Simulation summary

When the gas-phase reaction Si(CH3)2(N(CH3)2)2 + HOSiH2OSiH2OH → Si(CH3)2(N(CH3)2)(OSiH2OSiH2OH) + HN(CH3)2 (second reactant: a molecular model of a pair of neighbouring silanols; surface modeled: silica) is calculated with ωB97M-V//ωB97X-D3(BJ) (remark: not checked against measurements; a proton relay through the neighboring OH wasn't searched, and can be far lower; part of the path wasn't followed, so the barrier may be higher), the H(TS) − H(separated reactants) at 298 K on the singlet (S = 0) surface is 19.5 kJ mol⁻¹.

When an isolated neutral Ru–Pd atom pair (lowest state found, E(AB) − E(A) − E(B)) is calculated with scalar-relativistic ωB97M-V (remark: not checked against measurements), the two-body interaction energy at 0.8 Å separation is 554.5 eV, the two-body interaction energy at 0.9 Å separation is 325.7 eV, the two-body interaction energy at 1 Å separation is 196.5 eV, the two-body interaction energy at 1.1 Å separation is 120.7 eV, the two-body interaction energy at 1.2 Å separation is 75.06 eV and the two-body interaction energy at 1.3 Å separation is 46.96 eV.

When the overall reaction MoO2Cl2 (g) + 2SiCl4 (g) + 7H2 (g) → MoSi2 (s) + 10HCl (g) + 2H2O (g) is calculated with optB88-vdW//rev-vdW-DF2 (remark: this method missed its lab check, putting depositions too far uphill), the electronic reaction energy ΔE_r is 5.98 eV, the reaction free energy at 200 °C with each gas at 1 bar is 4.66 eV, the reaction free energy at 300 °C with each gas at 1 bar is 4.31 eV and the reaction free energy at 400 °C with each gas at 1 bar is 3.96 eV.

We ran PBE0-D3(BJ)/SMD//B3LYP-D4 on the wet-etch step in which aqueous HF cleaves the Si-H bond of SiGe (modeled as the cluster Si(GeH3)2(SiH3)-H) (associative attack at 1 molar etchant, with 3 more water molecules included explicitly) (remark: this method missed its lab check) and found that its relative Gibbs energy of the pre-reactive complex (25 °C, separated reactants as zero) is 24.9 kJ mol⁻¹, its ΔG(INT) vs. separated reactants (adduct, 25 °C) is 83.9 kJ mol⁻¹, its free energy of the Si–H cleavage/H-transfer transition state TS2 at 25 °C relative to the reactants at infinite separation is 83.3 kJ mol⁻¹ and its Gibbs free energy of the product complex relative to the separated reactants at 25 °C is -8.9 kJ mol⁻¹.

We ran DFT-r2SCAN on fcc Rh(100) with a single Si adatom per supercell (periodic surface cell of 116 Å²) and found that its avg. Rh-Si bond length, deposit–substrate is 2.45 angstrom.

We ran HSE06-D3(BJ)//r²SCAN+rVV10 on the reaction Ge2H6(g) → Ge2H5* + H* (dissociative adsorption) at two neighbouring rebonded atoms at a step's foot (bare Si and bare Si) on rebonded SB steps on clean Si(001)-(2×1) (periodic surface cell, 4.73 nm²) (remark: not checked against measurements; other bonds change too; the steps were kept buckled, though a level form with spins is lower in some methods) and found that its adsorption energy prior to reaction, negative for binding is -1.04 eV.

We ran LAK on r²SCAN geometries on a Ga atom (bonded to 4 O; 3.69 Å from the defect) at an O vacancy (charge +2; the missing O was bonded to 1 In and 2 Ga; nearest metals Ga at 2.0 Å, In at 2.4 Å, Ga at 2.5 Å, Ga at 3.4 Å and Ga at 3.7 Å) in amorphous In-Ga-O with In:Ga = 1:5 (remark: such values missed their lab check; a learned potential made the glass; the structure isn't a minimum in HSE06; includes a lasting rearrangement of the glass) and found that its quadrupole interaction constant C_Q of the ⁷¹Ga nucleus is 23.6 MHz.

We ran ωB97M-V//ωB97X-D3(BJ) on gaseous CF3OO (name: trifluoromethylperoxyl radical) (remark: not checked against measurements) and found that its vertical ionization energy is 12.11 eV, its IP_ad (cation is a complex of weakly interacting fragments) is 10.41 eV, its vertical EA is 1.58 eV and its vertical detachment energy of the anion is 3.11 eV.

When the O interstitial in GaAs (charge 0, C1 symmetry, atom: the defect's O, with 1 As and 1 Ga as neighbours) is calculated with DFT-r2SCAN, the Einstein wavenumber ν̃_E in the stiffest direction with the remaining atoms held fixed is 805 cm⁻¹, the Einstein-oscillator wavenumber ν̃_E for one atom vibrating along its second-stiffest axis in an otherwise rigid lattice is 343 cm⁻¹ and the Einstein wavenumber along the softest principal axis (all other atoms fixed) is 88 cm⁻¹.

When a F dopant on an O site adjacent to a Hf vacancy in zircon-type HfSiO4 (lowest-energy configuration for each charge state) is calculated with DD-r²SCAN (remark: not checked against measurements), the (3-/-) charge transition level above the VBM is 2.59 eV, the pressure coefficient of the energy separation from the VBM up to the (-1/-3) level is 16 meV/GPa and the d[E_C − ε(-1/-3)]/dP is 9 meV/GPa.

When a freestanding (011)-oriented HfO2 thin film 8 cation layers thick, cut from the ferroelectric orthorhombic Pca2_1 phase (polar axis along c, clean surfaces, labeled by the as-cut polarization) is calculated with r²SCAN+rVV10 (remark: not checked against measurements; the film left that phase as it relaxed, and what it became depends on the search), the layer-averaged cation Bader charge (cation layer 1, numbered from the positive face of the polarisation) is 2.61 e, the layer-averaged cation Bader charge (cation layer 2, numbered from the positive face of the polarisation) is 2.63 e, the layer-averaged cation Bader charge (cation layer 3, numbered from the positive face of the polarisation) is 2.64 e, the layer-averaged cation Bader charge (cation layer 4, numbered from the positive face of the polarisation) is 2.65 e, the layer-averaged cation Bader charge (cation layer 5, numbered from the positive face of the polarisation) is 2.65 e and the layer-averaged cation Bader charge (cation layer 6, numbered from the positive face of the polarisation) is 2.64 e.

Experiment gives Ni2Si (Pnma) a work function of 4.79 eV (polycrystal). When a (011) slab of Ni2Si (Pnma) (outer planes as cut: Ni2/Ni2/Si2/Si2 at depths of 0.0/0.9/1.0/1.9 Å, axes: 5.0 × 3.7 × 7.0 Å) is calculated with optB88-vdW//rev-vdW-DF2 (remark: not checked against measurements), the workfunction is 4.85 eV.